[non-spin-polarized r2SCAN+rVV10//rev-vdW-DF2] the reaction Mo(cyclo[C(CH2)CHCHCHCHCH])* → Mo* + cyclo[C(CH2)CHCHCHCHCH]* on Mo(110) (remark: the same calculation in rev-vdW-DF2 missed its lab check; these minima needn't be the lowest): forward barrier height from the neighboring reactant-side minimum to the saddle point = 0.149 eV, reverse barrier height measured from the first local minimum past the saddle point = 0.547 eV
[non-spin-polarized r2SCAN+rVV10//rev-vdW-DF2] the reaction CF3CHO* → CF3CO* + H* on Ir(111) (remark: the same calculation in rev-vdW-DF2 missed its lab check; these minima needn't be the lowest): forward barrier height from the neighboring reactant-side minimum to the saddle point = 0.152 eV, reverse barrier height measured from the first local minimum past the saddle point = 0.745 eV
[non-spin-polarized r2SCAN+rVV10//rev-vdW-DF2 in VASP] elementary step C₂H₅* + O* → C₂H₄* + OH* on W(110) (remark: the same calculation in rev-vdW-DF2 missed its lab check; these minima needn't be the lowest): forward barrier height from the neighboring reactant-side minimum to the saddle point = 1.393 eV, reverse barrier height measured from the first local minimum past the saddle point = 0.491 eV
[non-spin-polarized r2SCAN+rVV10//rev-vdW-DF2 in VASP] reaction CCN* → CN* + C* on Mo3Si(110) (remark: the same calculation in rev-vdW-DF2 missed its lab check; these minima needn't be the lowest): forward barrier height from the neighboring reactant-side minimum to the saddle point = 1.212 eV, reverse barrier height measured from the first local minimum past the saddle point = 0.791 eV
[non-spin-polarized r2SCAN+rVV10//rev-vdW-DF2] decomposition of *Ni(CO)₃ to *Ni(CO)₂ and *CO over NiSi(111) (remark: the same calculation in rev-vdW-DF2 missed its lab check; these minima needn't be the lowest): forward barrier height from the neighboring reactant-side minimum to the saddle point = -0.002 eV, reverse barrier height measured from the first local minimum past the saddle point = 0.234 eV
[non-spin-polarized r2SCAN+rVV10//rev-vdW-DF2] the reaction N2O* → N2* + O* on Rh(111) (remark: the same calculation in rev-vdW-DF2 missed its lab check; these minima needn't be the lowest): forward barrier height from the neighboring reactant-side minimum to the saddle point = 0.105 eV, reverse barrier height measured from the first local minimum past the saddle point = 2.964 eV
[non-spin-polarized r2SCAN+rVV10//rev-vdW-DF2 in VASP] the reaction SiC* → C* + Si* on Ru(0001) (remark: the same calculation in rev-vdW-DF2 missed its lab check; these minima needn't be the lowest): forward barrier height from the neighboring reactant-side minimum to the saddle point = 0.392 eV, reverse barrier height measured from the first local minimum past the saddle point = 0.486 eV
[non-spin-polarized r2SCAN+rVV10//rev-vdW-DF2] reaction Al(Me-amd)(CH3)2* → Al(Me-amd)(CH3)* + CH3* on CoAl(110), Me-amd: N,N'-dimethylacetamidinate (remark: the same calculation in rev-vdW-DF2 missed its lab check; these minima needn't be the lowest): forward barrier height from the neighboring reactant-side minimum to the saddle point = 0.388 eV, reverse barrier height measured from the first local minimum past the saddle point = 0.650 eV
[non-spin-polarized r2SCAN+rVV10//rev-vdW-DF2 in VASP] reaction Ir(C2H5)(CO)3* + H* → Ir(CO)3* + C2H6* on IrAl(110) (remark: the same calculation in rev-vdW-DF2 missed its lab check; these minima needn't be the lowest): forward barrier height from the neighboring reactant-side minimum to the saddle point = 0.435 eV, reverse barrier height measured from the first local minimum past the saddle point = 1.050 eV
[non-spin-polarized r2SCAN+rVV10//rev-vdW-DF2] the reaction HCl* → Cl* + H* on MnP-type RhSi(011) (remark: the same calculation in rev-vdW-DF2 missed its lab check; these minima needn't be the lowest): forward barrier height from the neighboring reactant-side minimum to the saddle point = 0.110 eV, reverse barrier height measured from the first local minimum past the saddle point = 1.552 eV
[non-spin-polarized r2SCAN+rVV10//rev-vdW-DF2] the reaction CH3CH2CH2CH2* → CH3CH2CH2CH* + H* on TiN(100) (remark: the same calculation in rev-vdW-DF2 missed its lab check; these minima needn't be the lowest): forward barrier height from the neighboring reactant-side minimum to the saddle point = 1.004 eV, reverse barrier height measured from the first local minimum past the saddle point = 0.332 eV
[non-spin-polarized r2SCAN+rVV10//rev-vdW-DF2] reaction Ti(N(CH3)2)2Cl2* + H* → Ti(N(CH3)2)2Cl* + HCl* on C54-TiSi2(111) (remark: the same calculation in rev-vdW-DF2 missed its lab check; these minima needn't be the lowest): forward barrier height from the neighboring reactant-side minimum to the saddle point = 1.933 eV, reverse barrier height measured from the first local minimum past the saddle point = 0.456 eV
[non-spin-polarized r2SCAN+rVV10//rev-vdW-DF2 in VASP] reaction CH3CHC* → CH2CHC* + H* on hexagonal MoSi2(10-11) (remark: the same calculation in rev-vdW-DF2 missed its lab check; these minima needn't be the lowest): forward barrier height from the neighboring reactant-side minimum to the saddle point = 1.439 eV, reverse barrier height measured from the first local minimum past the saddle point = 0.801 eV
[non-spin-polarized r2SCAN+rVV10//rev-vdW-DF2 in VASP] reaction Al(N(CH3)2)(CH3O)* → Al(CH3O)* + N(CH3)2* on Al3Ta(110) (remark: the same calculation in rev-vdW-DF2 missed its lab check; these minima needn't be the lowest): forward barrier height from the neighboring reactant-side minimum to the saddle point = 0.903 eV, reverse barrier height measured from the first local minimum past the saddle point = 0.609 eV
[non-spin-polarized r2SCAN+rVV10//rev-vdW-DF2 in VASP] reaction MoO2(NH2)Cl2* → MoO2(NH2)Cl* + Cl* on β-Mo2N(001) (remark: the same calculation in rev-vdW-DF2 missed its lab check; these minima needn't be the lowest): forward barrier height from the neighboring reactant-side minimum to the saddle point = 0.079 eV, reverse barrier height measured from the first local minimum past the saddle point = 0.226 eV
[non-spin-polarized r2SCAN+rVV10//rev-vdW-DF2 in VASP] splitting of CH₃NC* into CH₂NC* and H* on the RhAl(110) facet (remark: the same calculation in rev-vdW-DF2 missed its lab check; these minima needn't be the lowest): forward barrier height from the neighboring reactant-side minimum to the saddle point = 1.499 eV, reverse barrier height measured from the first local minimum past the saddle point = 0.062 eV
[non-spin-polarized r2SCAN+rVV10//rev-vdW-DF2] splitting of CH₂NH* into CH₂N* and H* on the Al₃Ti(110) facet (remark: the same calculation in rev-vdW-DF2 missed its lab check; these minima needn't be the lowest): forward barrier height from the neighboring reactant-side minimum to the saddle point = 0.807 eV, reverse barrier height measured from the first local minimum past the saddle point = 0.675 eV
[non-spin-polarized r2SCAN+rVV10//rev-vdW-DF2 in VASP] reaction Pt(acac)* + H* → Pt* + Hacac* on PtSi(011), Hacac: acetylacetone (enol), acac: acetylacetonate (remark: the same calculation in rev-vdW-DF2 missed its lab check; these minima needn't be the lowest): forward barrier height from the neighboring reactant-side minimum to the saddle point = 1.493 eV, reverse barrier height measured from the first local minimum past the saddle point = 0.276 eV
[non-spin-polarized r2SCAN+rVV10//rev-vdW-DF2 in VASP] reaction Al(CH3CH(CH2)CH3)Cl2* → Al(CH3CH(CH2)CH3)Cl* + Cl* on Al3Sc(111) (remark: the same calculation in rev-vdW-DF2 missed its lab check; these minima needn't be the lowest): forward barrier height from the neighboring reactant-side minimum to the saddle point = 0.119 eV, reverse barrier height measured from the first local minimum past the saddle point = 0.378 eV
[non-spin-polarized r2SCAN+rVV10//rev-vdW-DF2 in VASP] splitting of SiCl₃F* into SiCl₃* and F* on the NbSi₂(10-12) facet (remark: the same calculation in rev-vdW-DF2 missed its lab check; these minima needn't be the lowest): forward barrier height from the neighboring reactant-side minimum to the saddle point = 0.592 eV, reverse barrier height measured from the first local minimum past the saddle point = 0.417 eV
[non-spin-polarized r2SCAN+rVV10//rev-vdW-DF2] reaction Al(CH3)I* → AlI* + CH3* on γ-TiAl(110) (remark: the same calculation in rev-vdW-DF2 missed its lab check; these minima needn't be the lowest): forward barrier height from the neighboring reactant-side minimum to the saddle point = 0.410 eV, reverse barrier height measured from the first local minimum past the saddle point = 0.043 eV
[non-spin-polarized r2SCAN+rVV10//rev-vdW-DF2] reaction RuH2(PF3)* → RuH(PF3)* + H* on CsCl-type RuSi(110) (remark: the same calculation in rev-vdW-DF2 missed its lab check; these minima needn't be the lowest): forward barrier height from the neighboring reactant-side minimum to the saddle point = -0.009 eV, reverse barrier height measured from the first local minimum past the saddle point = 0.284 eV
[non-spin-polarized r2SCAN+rVV10//rev-vdW-DF2 in VASP] splitting of CH₂CNH* into CH₂CN* and H* on the TaSi₂(10-12) facet (remark: the same calculation in rev-vdW-DF2 missed its lab check; these minima needn't be the lowest): forward barrier height from the neighboring reactant-side minimum to the saddle point = 1.328 eV, reverse barrier height measured from the first local minimum past the saddle point = 0.703 eV
[non-spin-polarized r2SCAN+rVV10//rev-vdW-DF2] reaction Si2H6* → SiH3SiH2* + H* on δ-Ni2Si(100) (remark: the same calculation in rev-vdW-DF2 missed its lab check; these minima needn't be the lowest): forward barrier height from the neighboring reactant-side minimum to the saddle point = 0.011 eV, reverse barrier height measured from the first local minimum past the saddle point = 0.012 eV
[non-spin-polarized r2SCAN+rVV10//rev-vdW-DF2 in VASP] splitting of SiH₃Br* into SiH₂Br* and H* on the HfSi(210) facet (remark: the same calculation in rev-vdW-DF2 missed its lab check; these minima needn't be the lowest): forward barrier height from the neighboring reactant-side minimum to the saddle point = 0.168 eV, reverse barrier height measured from the first local minimum past the saddle point = 0.368 eV
[non-spin-polarized r2SCAN+rVV10//rev-vdW-DF2 in VASP] splitting of SiHBr* into SiBr* and H* on the ZrSi₂(021) facet (remark: the same calculation in rev-vdW-DF2 missed its lab check; these minima needn't be the lowest): forward barrier height from the neighboring reactant-side minimum to the saddle point = 0.273 eV, reverse barrier height measured from the first local minimum past the saddle point = 0.189 eV
[non-spin-polarized r2SCAN+rVV10//rev-vdW-DF2 in VASP] the reaction CHC(C)OH* → CHC(C)O* + H* on Cu(111) (remark: the same calculation in rev-vdW-DF2 missed its lab check; these minima needn't be the lowest): forward barrier height from the neighboring reactant-side minimum to the saddle point = 1.782 eV, reverse barrier height measured from the first local minimum past the saddle point = 0.952 eV
[non-spin-polarized r2SCAN+rVV10//rev-vdW-DF2 in VASP] reaction SiFI* → SiF* + I* on tetragonal WSi2(112) (remark: the same calculation in rev-vdW-DF2 missed its lab check; these minima needn't be the lowest): forward barrier height from the neighboring reactant-side minimum to the saddle point = 0.038 eV, reverse barrier height measured from the first local minimum past the saddle point = 0.370 eV
[non-spin-polarized r2SCAN+rVV10//rev-vdW-DF2 in VASP] reaction Ni(cyclo[C(CHCH3)CHCHCHCH])* → Ni* + cyclo[C(CHCH3)CHCHCHCH]* on NiSi2(111) (remark: the same calculation in rev-vdW-DF2 missed its lab check; these minima needn't be the lowest): forward barrier height from the neighboring reactant-side minimum to the saddle point = 0.067 eV, reverse barrier height measured from the first local minimum past the saddle point = 0.142 eV
[non-spin-polarized r2SCAN+rVV10//rev-vdW-DF2 in VASP] decomposition of *CHCHCHCCH to *CHCHCHC and *CH over CoSi(100) (remark: the same calculation in rev-vdW-DF2 missed its lab check; these minima needn't be the lowest): forward barrier height from the neighboring reactant-side minimum to the saddle point = 1.287 eV, reverse barrier height measured from the first local minimum past the saddle point = 1.009 eV